First-principles data

| Crystal | Symmetry | Theory | Remark | Energy of mixing ΔE$_{mix}$ (reference states: Be$_2$SeTe and Cu$_2$SeTe, both in space group I$\bar{4}$2d) [meV atom⁻¹] |
|---|---|---|---|---|
| BeCu$_3$Se$_2$Te$_2$ | C2 | vdW-DF-cx | doubtful: it includes the strain energy of another functional's geometry | 17.39 |